r2SCAN meta-GGA gives Mo-site Al at the symmetric tilt grain boundary with (114) boundary plane and [1-10] tilt axis in C11b MoSi<sub>2</sub> (solute at the most compressed Mo site of the GB, 1 atom per 0.81 nm²) (remark: not checked against measurements) a segregation energy from a substitutional site in bulk MoSi2 (negative if bound) of -0.75 eV.